Computed values

At the r²SCAN level, SrBaH₂Se (space group Cmcm, orthorhombic) shows a hole effective mass along [001] of 0.34 m0, a hole effective mass along the a axis of 0.92 m0 and a b-axis hole effective mass of 13 m0.
At the r²SCAN level, Hf₃CSb (space group Cmcm, orthorhombic) shows a computed E_gap with SO coupling of 0.00 eV.
According to r²SCAN, NbHf₄ScSi₄ (space group P4/m, tetragonal) has a formation energy per atom of -0.82 eV per atom.
According to r2SCAN+rVV10, SnU₂Tl₂Te₆ (space group C2/m, monoclinic) has a m(U) of 2.24 μ_B.